DFT results

At the DFT (PBEsol) level, trigonal Ca3Mg6BiSb2As3 [P31m, #157] shows a mean atomic volume of 25.6 Å³ per atom.